According to r2SCAN, Ni<sub>8</sub>Rh<sub>2</sub>Sn (space group C2/m, no. 12) has a formation energy per atom of -0.01 eV/atom.
According to r2SCAN+rVV10 shifted to the HSE06 gap, KNa<sub>2</sub>MnS<sub>4</sub> (space group I-42m, no. 121) has a refractive index extrapolated to infinite wavelength of 2.32, an ε<sub>inf</sub> of 5.37, a n(589 nm) of 3.09, a double refraction at long wavelengths of 0.053, an optical birefringence at 589 nm of 0.175 and a direct absorption edge (α = 1 μm⁻¹) of 2.01 eV.